cobalt iron oxide (CoFeO<sub>3</sub>) (#33)
functional: r²SCAN
volume: 10.0 Å³/atom

calcium nickel rhodium boride (CaNiRh<sub>2</sub>B<sub>2</sub>) (#65)
functional: r²SCAN
volume: 12.3 Å³/atom

I2 Se2 Ti1 V1 (#44)
functional: r²SCAN+rVV10
volume: 26.4 Å³/atom

lithium barium cadmium sulfide (Li<sub>2</sub>Ba<sub>3</sub>Cd<sub>2</sub>S<sub>6</sub>) (#164)
functional: r²SCAN+rVV10
volume: 26.0 Å³/atom